First-principles data

- tetragonal Sc5Mg2RhPt2 (P4/mbm): DFT-r2SCAN real part of the dielectric constant at a wavelength of 633 nm -2.3, imaginary part of the dielectric function at 633 nm 18
- Y2Rh2Zn (C2/c): DFT-r2SCAN real part of the dielectric constant at a wavelength of 633 nm 2.7, imaginary part of the dielectric function at 633 nm 20
- MoFeSb (F-43m): DFT-r2SCAN real part of the dielectric constant at a wavelength of 633 nm 3.0, imaginary part of the dielectric function at 633 nm 35
- hexagonal Fe3InSn5 (P6/mmm): DFT-r2SCAN real part of the dielectric constant at a wavelength of 633 nm -3.5, imaginary part of the dielectric function at 633 nm 28
- rhombohedral Ti2V3Mn (R-3m): DFT-r2SCAN real part of the dielectric constant at a wavelength of 633 nm -0.60, imaginary part of the dielectric function at 633 nm 40
- tetragonal Sr4CaAu5 (P4/mmm): DFT-r2SCAN real part of the dielectric constant at a wavelength of 633 nm -4.3, imaginary part of the dielectric function at 633 nm 4.6
- rhombohedral SrLa2Rh9 (R-3m): DFT-r2SCAN real part of the dielectric constant at a wavelength of 633 nm -9.9, imaginary part of the dielectric function at 633 nm 28
- tetragonal CaCu2Zn2 (I4/mmm): DFT-r2SCAN real part of the dielectric constant at a wavelength of 633 nm -21, imaginary part of the dielectric function at 633 nm 8.9
- cubic Nb3Sn: DFT-r2SCAN real part of the dielectric constant at a wavelength of 633 nm 0.25, imaginary part of the dielectric function at 633 nm 27
- tetragonal SrZn2Bi2 (I4/mmm): r²SCAN+rVV10 real part of the dielectric constant at a wavelength of 633 nm 6.7, imaginary part of the dielectric function at 633 nm 19
- Ca3RhZn3 (C2/m): DFT-r2SCAN real part of the dielectric constant at a wavelength of 633 nm -8.0, imaginary part of the dielectric function at 633 nm 12
- tetragonal Nb2WCr (P4/mmm): DFT-r2SCAN real part of the dielectric constant at a wavelength of 633 nm 2.1, imaginary part of the dielectric function at 633 nm 27
- orthorhombic YZn4Si2 (Cmmm): DFT-r2SCAN real part of the dielectric constant at a wavelength of 633 nm -6.7, imaginary part of the dielectric function at 633 nm 28
- orthorhombic Rh2IrPt2 (Immm): DFT-r2SCAN real part of the dielectric constant at a wavelength of 633 nm -32, imaginary part of the dielectric function at 633 nm 29
- rhombohedral Th5Sb4As (R-3m): r²SCAN+rVV10 real part of the dielectric constant at a wavelength of 633 nm 5.7, imaginary part of the dielectric function at 633 nm 4.7
- Mg2Ir2PdZn5 (P4/mbm): DFT-r2SCAN real part of the dielectric constant at a wavelength of 633 nm -6.3, imaginary part of the dielectric function at 633 nm 13
- tetragonal YPt5Sb (P4/mmm): DFT-r2SCAN real part of the dielectric constant at a wavelength of 633 nm 4.3, imaginary part of the dielectric function at 633 nm 38
- hexagonal Hf6CoSb2 (P-62m): DFT-r2SCAN real part of the dielectric constant at a wavelength of 633 nm 0.74, imaginary part of the dielectric function at 633 nm 19
- tetragonal Ca3ScGa4 (P4/mmm): DFT-r2SCAN real part of the dielectric constant at a wavelength of 633 nm -4.7, imaginary part of the dielectric function at 633 nm 17
- rhombohedral Y8Bi3SbTe4 (R-3m): r²SCAN+rVV10 real part of the dielectric constant at a wavelength of 633 nm 7.9, imaginary part of the dielectric function at 633 nm 5.5
- Ni2VGa (P4/mmm): DFT-r2SCAN real part of the dielectric constant at a wavelength of 633 nm 3.3, imaginary part of the dielectric function at 633 nm 21
- orthorhombic La3Rh2Pd2Ge4 (Immm): DFT-r2SCAN real part of the dielectric constant at a wavelength of 633 nm -1.6, imaginary part of the dielectric function at 633 nm 10
- tetragonal Y5Pt2Bi (I4/mcm): DFT-r2SCAN real part of the dielectric constant at a wavelength of 633 nm -1.8, imaginary part of the dielectric function at 633 nm 13
- orthorhombic HoAlGe (Cmcm): DFT-r2SCAN real part of the dielectric constant at a wavelength of 633 nm 3.7, imaginary part of the dielectric function at 633 nm 24
- TaW8 (I4/mmm): DFT-r2SCAN real part of the dielectric constant at a wavelength of 633 nm 0.67, imaginary part of the dielectric function at 633 nm 25
- rhombohedral Sc4HfZr3N8 (R-3m): DFT-r2SCAN real part of the dielectric constant at a wavelength of 633 nm -4.7, imaginary part of the dielectric function at 633 nm 1.0
- Mg2Pd8Si (Immm): DFT-r2SCAN real part of the dielectric constant at a wavelength of 633 nm -7.4, imaginary part of the dielectric function at 633 nm 21
- tetragonal YGa2Sb (P4/mmm): DFT-r2SCAN real part of the dielectric constant at a wavelength of 633 nm -16, imaginary part of the dielectric function at 633 nm 31
- half-Heusler HfIrAs: DFT-r2SCAN real part of the dielectric constant at a wavelength of 633 nm 19, imaginary part of the dielectric function at 633 nm 5.3
- IrPtGe2 (Pmn21): DFT-r2SCAN real part of the dielectric constant at a wavelength of 633 nm 13, imaginary part of the dielectric function at 633 nm 20
- hexagonal ThPtGa (P-62m): DFT-r2SCAN real part of the dielectric constant at a wavelength of 633 nm 0.17, imaginary part of the dielectric function at 633 nm 26
- BaAg6Ge2 (P4/mmm): DFT-r2SCAN real part of the dielectric constant at a wavelength of 633 nm -3.8, imaginary part of the dielectric function at 633 nm 17